First-principles data

crystal, symmetry, case, theory, remark, result
amorphous InGaZnO_x (In/Ga/Zn molar ratio 5/1/3), -, "O atom (bonded to 3 In and 1 Zn; 2.70 Å from the defect) at an O vacancy holding one H (charge -1; as H on metal; the missing O was bonded to 3 In and 1 Zn; nearest metals In at 1.6 Å, In at 2.0 Å, Zn at 2.1 Å, In at 2.7 Å and In at 3.4 Å)", HSE06 on r2SCAN geometries, "such values missed their lab check; a learned potential made the glass; it may ionize in a larger cell; metals trap two of the electrons, and in HSE06 such forms are almost never as stable as charge +1; the sign means little, as η is near 1", nuclear quadrupole coupling constant C_Q of ¹⁷O 2.77 MHz
Ni(dmap)2 adsorbed on Al-terminated NiAl(100), -, dmap: 1-dimethylamino-2-propoxide, detailed balance with unit sticking on RPBE//rev-vdW-DF2, the same calculation in rev-vdW-DF2 missed its lab check on binding energies; a bond is so stretched that an adsorbate may be little more than its pieces, lg(k_des/s⁻¹) at T = 200 °C -18.7; lg(k_des/s⁻¹) at T = 300 °C -12.2; lg(k_des/s⁻¹) at T = 400 °C -7.7
a-SiO2 at a surface coverage of 4.1 OH/nm², -, "reaction O-H* + O-Pd(acac)* → (O)2Pd* + Hacac (later ligand exchange; following O-H* + Pd(acac)2 → O-Pd(acac)* + Hacac; the grafted Pd is bonded to one O and one OH of the surface), simulation cell of area 1.45 nm²", r2SCAN+rVV10, one patch of a glass that a learned potential made, outward dipole moment of the cell at the transition state relative to the unreacted surface 0.14 e Å
reaction W(C6H6)2* + O* → W(C6H6)* + cyclo[CH(O)CHCHCHCHCH]* on W(110), -, -, harmonic transition-state theory on optB88-vdW//rev-vdW-DF2, "the same calculation in rev-vdW-DF2 missed its lab check on barriers; only an estimate, as no saddle converged", "log10(kf/s⁻¹) at 200 °C, per site at unit coverages -2.4; log10(kf/s⁻¹) at 300 °C, per site at unit coverages 0.2; log10(kf/s⁻¹) at 400 °C, per site at unit coverages 2.0"
N vacancy with added F near the interface of Si3N4 on the polar faces of GaN, -, "GaN(0001)/a-Si3N4, Ga face, interface 1, distance 5.1 Å into a-Si3N4", HSE06 hybrid DFT, one site in one model; includes a wider rearrangement of the stack; its rebonding leaves an atom further out short of a bond; not checked against measurements, "binding energy of F in the p-type limit (EF at the GaN VBM, free-atom reference, positive if bound) 3.73 eV"
acid hydrolysis of the Hf–N bond by aqueous H3O⁺ in the Hf(OH)3-NHHf(OH)3 cluster model of an oxidized hafnium nitride surface, -, "3 more waters included explicitly, 1 mol dm⁻³ etchant, proceeds by hydrolysis", ωB97M-V/C-PCM//B3LYP-D4, "this method missed its lab check; the change with temperature is unreliable; the vibrations don't confirm a saddle; the metal has fewer neighbors than in many solids, so may react far more easily than its film; the metal may hold too few waters; ωB97M-V's barriers on metals are below measured ones; forms with a further bridge, which can be much lower, were left out", common logarithm of the transition-state theory (TST) rate per bond per second in 1 molar etchant at 80 °C 2.6; common logarithm of the transition-state theory (TST) rate per bond per second in 1 molar etchant at 160 °C 4.6
reaction AlH2(dmap)* → AlH(dmap)* + H* on Al/Cu-terminated η2-CuAl(001) (axes b < c < a), -, dmap: 1-dimethylamino-2-propoxide, optB88-vdW//rev-vdW-DF2, the same calculation in rev-vdW-DF2 missed its lab check, forward activation barrier from the adsorbed reactant 0.77 eV; transition-state energy relative to the gas-phase reactant -1.95 eV
amorphous InGaZnO_x (In/Ga/Zn molar ratio 1/3/6), -, "13 non-hydroxyl O atoms (those within 4 Å of the defect) at interstitial H (charge +1; as a hydroxyl; nearest metals Zn at 2.4 Å, Zn at 2.4 Å, Zn at 2.6 Å, Ga at 2.8 Å and Zn at 2.8 Å)", r2SCAN meta-GGA, "not checked against measurements; a learned potential made the glass; includes a lasting rearrangement of the glass; without the cell's charged background, about 0.2 eV higher per unit of positive charge", initial-state contribution to the mean oxygen 1s binding-energy shift from the same atoms in the absence of the defect 0.06 eV
HF2⁻-induced Si-O bond cleavage of the Si(C6H5)(OH)2-OSiH3 cluster (low-k film or silane monolayer model) in aqueous solution, -, "3 extra explicit H2O, [etchant] = 1 M, associative pathway", PBE0-D3(BJ)/SMD//B3LYP-D4, this method missed its lab check, ΔG‡ at 25 °C (maximum rise in G from the reactants or any prior minimum) 50.7 kJ mol⁻¹; common logarithm of the transition-state theory (TST) rate per bond per second in 1 molar etchant at 25 °C 3.9
3C-SiC, F-43m, "Al on Si's site next to B on Si's site, in its lowest form at each charge", HSE06 hybrid DFT, the pair may not be bound; not checked against measurements, (-/2-) CTL above the VBM 1.03 eV; linear pressure coefficient of ε(-1/-2) − E_VBM 3 meV/GPa; ∂(E_CBM − ε(-1/-2))/∂P -6 meV/GPa
substitutional fluorine impurity (F_O) in amorphous In-Ga-Zn-O of composition In:Ga:Zn = 2:1:1, -, "on O site, pre-defect bond distances 1.98 Å to Zn and 2.07/2.15/2.28 Å to In", r2SCAN meta-GGA, a learned potential made the glass; not checked against measurements; one site in one model, "Fermi level, counted upwards from the conduction band minimum, at which the ion takes two electrons and parts into a neutral O vacancy and a distant ion (charge +1) 0.69 eV"
"aqueous conversion of [Au(C2H4NO2)(OH)(H2O)]⁺ (square planar, singlet, ligand bound by 1 amine N and 1 carboxyl O) to [Au(C2H5NO2)(OH)2(H2O)]⁺ (square planar, singlet, ligand bound by 1 amine N, protonated at carboxyl O)", -, "balanced by liquid water; ligand, in any protonation state: glycinate", PBE0-D3(BJ)/SMD//B3LYP-D4 with no outer waters, not checked against measurements, "standard Gibbs energy change (ΔG°, 25 °C) 24.9 kJ mol⁻¹"
an N dangling bond (backed by two Ga and one Al) with added H near the interface of Si3N4 on the polar faces of Al0.25Ga0.75N, -, "1.1 Å into the Al0.25Ga0.75N from interface 2, the N face, (000-1), of Al0.25Ga0.75N against Si3N4", HISS, one site in one model; a lower structure may be missing; not checked against measurements, "dissociation energy for release of a free H atom, defect charge q = 0 in both initial and final states 4.89 eV; binding energy of H in the p-type limit (EF at the Al0.25Ga0.75N VBM, free-atom reference, positive if bound) 4.89 eV; BE w.r.t. free H atom (positive = bound, midgap EF in Al0.25Ga0.75N) 4.64 eV; binding energy relative to an isolated H atom with the Fermi level at the conduction band minimum of Al0.25Ga0.75N (positive = bound) 2.34 eV"
amorphous In-Zn-O with In:Zn = 2:1, -, "In atom (bonded to 6 O; 3.71 Å from the defect) at an O vacancy holding one H (charge +1; as H on metal; the missing O was bonded to 3 In; nearest metals In at 2.0 Å, In at 2.3 Å, In at 2.4 Å, In at 3.1 Å and In at 3.2 Å)", HSE06 on r2SCAN geometries, "such values missed their lab check, which had only other elements; a learned potential made the glass; the structure isn't a minimum in HSE06", ¹¹⁵In quadrupolar coupling constant C_Q 179 MHz
the reaction Al(CH3CH(CH2)CH3)3* → Al(CH3CH(CH2)CH3)2* + CH3CH(CH2)CH3* on Al/Sc-terminated Al3Sc(111) precovered with 2.0 (MeCp) per nm², -, 2.03 nm² cell, r2SCAN+rVV10//rev-vdW-DF2, the same calculation in rev-vdW-DF2 missed its lab check on clean surfaces' barriers; the surface itself rearranges; it binds differently on the clean surface, "TS energy shift, covered minus clean surface, gas-referenced 0.32 eV"
single Rh adatom at a type-A step edge (square microfacet) of Au(111), -, -, transition-state theory on PBEsol with r2SCAN+rVV10's prefactor, "the same calculation in r2SCAN+rVV10 missed its lab check on barriers; the adatom is metastable, as it's lower once it enters or rearranges the surface; only a scale, as the barrier is under 3 kT", terrace diffusion hop rate per path at 400 °C 1.2e+11 s⁻¹
one Cs atom on free-standing monolayer 1H-MoTe2 with one Te vacancy in the upper face, -, -, rev-vdW-DF2 on r2SCAN+rVV10 geometries, the same calculation in r2SCAN+rVV10 missed its lab check, "−ΔE_ads at the most stable site, relative to the free atom 2.42 eV; ΔETS for atom permeation, referenced to the gas-phase atom 2.37 eV; energy of the lowest-energy site referenced to the adatom on the pristine sheet -1.02 eV; energy relative to an adatom on the pristine sheet at the transition state for passing through 3.76 eV"
β-Si3N4(0001) with NH2 and NH coverages of 6.0 and 6.0 nm⁻², -, "band of the C-C stretch of CH3 bonded to C (mixed with the skeletal bend at C bonded to three C and Hf; one mode per cell) at the reacting site after the step N-H* + Hf(MeCp)2Me(OMe) → N-Hf(MeCp)2(OMe)* + CH4, simulation cell of 1.5 nm²", r2SCAN+rVV10, such values missed their lab check in r2SCAN+rVV10; the product may have lower forms, harmonic vibrational frequency 641 1/cm; harmonic frequency ω of the deuterated analog (D for H) 583 1/cm
"loss of one H atom from adsorbed CH3CH2CH2 to the Ir(100) surface, leaving CH3CH2CH* and H*", -, -, rev-vdW-DF2, this method missed its lab check, forward activation barrier from the adsorbed reactant 0.10 eV
pristine AlN(10-10), -, "C atom (bonded to 2 H and 2 C; one of 2 alike) of intact adsorbed Ru(EtCp)2, adsorbate coverage of 0.59 per nm²", r2SCAN on r2SCAN+rVV10 geometries, "partly dissociated, with a bond stretched by over 18%", "Bader effective charge of carbon in the ground state 0.05 e; Bader atomic charge q(C) in the core-hole final state, hole charge counted -1.11 e; increase in the adsorbate's Bader electron population with the core hole (an overestimate of the charge transfer) 0.19; full span of initial-state C 1s XPS shifts within the set of like atoms (highest − lowest) 0.15 eV"
4H-SiC (P63mc) with In on 0.781% of the C sites (3.8×10²⁰ cm⁻³), -, "periodic array of neutral dopants, site beside 4 Si (hexagonal), at the undoped r2SCAN lattice, site symmetry 3m, no spin-orbit coupling", LAK on r2SCAN geometries, "not checked against measurements; another form is close in energy, and other methods may prefer it", "calculated band center of the lowest spin-minority impurity band in the band gap, measured from the valence band maximum 1.24 eV; calculated onset of the lowest minority-spin impurity band in the gap relative to E_VBM 1.21 eV; calculated lowest spin-minority gap impurity band, upper edge above the VBM 1.26 eV; electron occupation of the lowest spin-down (minority) impurity band in the gap 100 %; localization on In of the lowest minority-spin impurity band in the gap 31 %; lowest minority-spin in-gap IB weight on In's neighbors 27 %"
Si0.5Ge0.5(100)-(2×1):H surface with one H bonded to each dimer atom, -, "one impact of a neutral 25 eV Ar atom, impinging along the normal, aimed 0.1 Å from the highest Si, with the line 0.50 Å from an H atom 1.4 Å over the top and 0.10 Å from an Si atom in the top level, surface at 0 K", PBEsol on r2SCAN geometries, "not checked against measurements; a longer run might end differently; not converged with the k-mesh; one trajectory, not a mean", "energy of the relaxed post-impact slab and all outgoing species at rest, relative to the initial slab plus the isolated projectile 5.71 eV"
wurtzite zinc monoxide, "P63mc, #186", "K replacing Zn, charge 0, spin 1/2, about Cs symmetry, nucleus: Zn with 4 O at 1.95 to 1.98 Å, 4.67 Å from the atom with the most spin, mean of 2 alike", r2SCAN on HSE06 geometries, -, net unpaired spin inside the atomic Voronoi polyhedron 0.005 electrons
pristine AlAs(110), -, "reaction Zn(C2H5)2(g) → ZnC2H5* + C2H5* (dissociative adsorption; ZnC2H5 goes to the As atom and C2H5 to the Al atom) at two bonded surface atoms (bare Al and bare As), simulation cell of area 1.36 nm²", r2SCAN+rVV10, this method missed its lab check on barriers; no saddle was found; the barrier from the intact adsorbed state is unknown, activation barrier from the start of the path 0.00 eV
amorphous In-Ga-O with In:Ga = 1:2, -, "Ga atom (neighbours O at 1.82, 1.95, 2.05 and 2.18 Å; H at 1.54 Å; nearest metal Ga at 2.74 Å; 1.54 Å from the defect) at an O vacancy holding one H (charge -1; as H on metal; the missing O was bonded to 1 In and 2 Ga; nearest metals Ga at 1.5 Å, In at 1.6 Å, Ga at 2.3 Å, Ga at 3.3 Å and In at 3.4 Å)", r2SCAN meta-GGA, "such values missed their lab check; a learned potential made the glass; metals trap two of the electrons, and in HSE06 such forms are almost never as stable as charge +1", ⁷¹Ga NMR quadrupolar coupling parameter C_Q -33.4 MHz; electric field gradient asymmetry parameter 0.41
ZrSiO4, "I41/amd, tetragonal", vanadium substituting for Si, r2SCAN with HSE06 band edges, less sure for a partly filled d or f shell; the host's gap may be too narrow; this method missed its lab check, (+/0) CTL above the VBM 3.56 eV; (+/0) CTL below the CBM 2.89 eV; (0/-) CTL above the VBM 4.35 eV; (0/-) CTL below the CBM 2.10 eV
zinc-blende InP, F-43m, "Rh on In's site, net spin 2 μB at charge 0 and 3 μB at charge -1", HSE06 + one-dimensional multiphonon theory, "the spin is unsure; such values missed their lab check badly, and real capture can be far faster", "direct multiphonon-emission cross section for conduction-band electron capture at room temperature, q = 0 4e-19 cm²; direct multiphonon-emission cross section for conduction-band electron capture at 150 K, q = 0 3.3e-20 cm²; direct multiphonon-emission cross section for conduction-band electron capture at 450 K, q = 0 1.4e-18 cm²; nonradiative electron capture coefficient at room temperature, direct multiphonon emission, for a center initially in charge state 0 1.6e-11 cm³/s; local Arrhenius activation energy of the electron-capture cross-section σn at about 300 K, trap charge 0 before capture 0.09 eV"
diamond cubic Si, -, "complex formed by interstitial F and Ge at a substitutional site (F_{i}–Ge_{Si}), M_tot = 1 μ_B at q = 0, M_tot = 0 μ_B at q = -1, metastable state at q = 0", DD-r2SCAN, one charge is never the lowest (negative U); the pair isn't bound at some charges, (0/-) CTL above the VBM 0.06 eV; (0/-) CTL below the CBM 1.09 eV
gas-phase abstraction Hf(N(CH3)2)3Cp + CH3 → Hf(CH3NCH2)(N(CH3)2)2Cp + CH4, -, -, ωB97X-D3(BJ), -, Hirshfeld charge q(Hf) in the first product 0.60 e; C–H internuclear separation for the new bond in the second-listed product 1.10 Å; Mayer bond order between the newly bonded C and H atoms in the second product 1.00; charge on the carbon centre in the second product by Hirshfeld partitioning -0.17 e
insertion reaction NbF5 + GeH2 → Nb(GeH2F)F4 in the gas phase, -, -, ωB97X-D3(BJ), -, length of the reacting Nb–F bond in the first reactant 1.87 Å; MBO of the reacting Nb–F bond in reactant 1 0.93; Hirshfeld atomic charge on niobium in reactant 1 1.16 e
amorphous In-Zn-O with In:Zn = 1:2, -, "O atom (neighbours Zn at 1.91 Å (which has 4 O), Zn at 2.00 Å (5 O), In at 2.11 Å (6 O), Zn at 2.40 Å (5 O)), pristine, quenched model 3, 1 eV broadening, energies calibrated against the measured ZnO peak", r2SCAN with a full core hole, not checked against measurements; a learned potential made the glass, absolute height of the 1st of 2 peaks in the oxygen K-edge absorption spectrum 1.04 Mb; O K-edge absorption cross section at the 2nd of 2 peaks 0.91 Mb
clean GaAs (111)B substrate with the (2×2) surface structure, -, "reaction H2O(g) → OH* + H* (dissociative adsorption) at two atoms of one trimer (bare As and bare As), surface supercell of 1.66 nm²", rev-vdW-DF2//r2SCAN+rVV10, not checked against measurements, E_ads of the unreacted molecule (negative = bound) -0.21 eV